La2ZnCd (Pmm2), on the lattice of La2ZnIn by DFT-PBEsol => density of states within about 0.2 eV of the Fermi level 1.014 states/eV per atom, mean Fermi velocity 2.870 10⁵ m/s, Drude plasma energy (mean over directions) 3.635 eV, resistivity times mean free path, ρλ (mean over directions) 15.24 10⁻¹⁶ Ω m²